Within transition-state theory on ωB97M-V//r2SCAN+rVV10, the etch step (*Si)3SiH + HCl(g) → (*Si)3SiCl + H2(g) (HCl replacing H) on mono-H-terminated Si(111), one H per top-layer Si (in-plane supercell area: 1.15 nm2) (remark: r2SCAN+rVV10 missed its lab check on barriers) is found to have a log10 of the gas-surface reaction rate per open site in s⁻¹ at 1 Torr and 25 °C, gas phase as the initial state of -20.5, a log10 of the gas-surface reaction rate per open site in s⁻¹ at 1 Torr and 250 °C, gas phase as the initial state of -10.3, a log10 of the gas-surface reaction rate per open site in s⁻¹ at 1 Torr and 600 °C, gas phase as the initial state of -4.8 and a log10 of the rate coefficient in s⁻¹ for crossing the activation barrier from the adsorbed state, 25 °C of -13.2.
Within transition-state theory on r2SCAN+rVV10, the reaction O-SiH3* + NH3 → O-SiH2(NH2)* + H2 (co-reactant's ligand exchange; following O-H* + SiH3(NiPr2) → O-SiH3* + HNiPr2; the grafted Si is bonded to one O of the surface) on α-cristobalite SiO2(101) with 4.9 single Si-OH groups per nm² (1.63 nm² simulation cell) (remark: this method missed its lab check on barriers; a higher saddle may lie on the way) is found to have a common logarithm of the barrier-crossing frequency per free site, in s⁻¹, from the gas at 1 Torr and 100 °C of -5.8, a common logarithm of the barrier-crossing frequency per free site, in s⁻¹, from the gas at 1 Torr and 200 °C of -4.6, a common logarithm of the barrier-crossing frequency per free site, in s⁻¹, from the gas at 1 Torr and 300 °C of -3.7, a common logarithm of the barrier-crossing frequency per free site, in s⁻¹, from the gas at 1 Torr and 400 °C of -3.2, a lg(k/s⁻¹), adsorbed state → TS, at 100 °C of -4.7 and a lg(k/s⁻¹), adsorbed state → TS, at 200 °C of -1.6.